With ωB97M-V/SMD//B3LYP-D4, we obtain for OH⁻-driven scission of the Si–P bond of SiF<sub>3</sub>–PH<sub>2</sub>, a cluster model of P-doped silicon, in aqueous solution (microsolvated by 3 extra waters, 1 mol/L etchant, associative route) (remark: this method missed its lab check) a gas-phase electronic contribution to the activation free energy at 25 °C of 43.0 kJ/mol, a ΔΔG‡_solv (continuum model, 25 °C) of 24.5 kJ/mol, a zero-point vibrational energy (ZPVE) contribution to the Gibbs energy of activation at 25 °C of -10.0 kJ/mol, a ΔH<sub>therm</sub> contribution to ΔG‡(25 °C) of 0.2 kJ/mol and a -TΔS term in the Gibbs free energy barrier at 25 °C of -1.5 kJ/mol.
Calculations on Os migration by the vacancy mechanism in ZrC [Fm-3m] (on C's site, paired with a vacancy of C) with DFT (r2SCAN) yield a Bader charge on Os in the most stable configuration of -1.66 e, a magnetic moment of the osmium atom in the minimum-energy configuration of 0 Bohr magnetons, a relaxation volume in the lowest-energy state of 17.2 Å3, a shortest Os-Zr distance in the lowest-energy state of 2.40 Å and a shortest Os-C distance in the lowest-energy state of 2.77 Å.
With rev-vdW-DF2, we obtain for the transition state for diffusion of F into the Al-terminated θ-CuAl2(001) surface (Γ_F = 9.6 nm⁻² (7 atoms per cell), only the most weakly bound adatom displaced, between the most stable site 0–2.15 Å deep and the most stable site 2.15–5 Å deep) (remark: the layer reconstructs the surface, and other reconstructions may be lower; a whole plane shifted sideways, so it may depend on the slab's size; the saddle leads to a state with a displaced host atom) a vertical offset of F above the highest atoms of the clean substrate of -0.80 Å and a d(F–F) to the nearest other atom of the adlayer of 3.00 Å.
With DFT (r2SCAN), we obtain for a V_N–F complex near the Si(001)/Si<sub>2</sub>N<sub>2</sub>O interface (0.2 Å on the silicon side of interface no. 1) (remark: one site in one model; the defect moves or rebonds away from this site; not checked against measurements) a detachment energy of fluorine as a free atom, with the charge state staying at +1 of 4.72 eV and a F binding energy with respect to the isolated atom, Fermi energy at the valence-band edge of Si (positive if binding is favourable) of 4.86 eV.